At the rev-vdW-DF2 level, pyridine adsorbed on bare NiAl(110) (not dissociated, surface concentration 1.08E14 cm-2) shows a shortest N_ads–Al_surf bond distance of 2.09 Å.
According to r2SCAN+rVV10, benzotriazole adsorbed on bare α-Al2O3(0001) (not dissociated, surface concentration 0.73E14 cm-2) has a shortest N_ads–Al_surf bond distance of 1.97 Å, a length of the shortest N-H···O H-bond, measured from the adsorbate H atom to the acceptor of 1.57 Å, a largest Δd(N-H) on adsorption of 0.072 Å, a largest Δd(C-N) on adsorption of -0.013 Å and a largest Δd(N-N) on adsorption of -0.013 Å.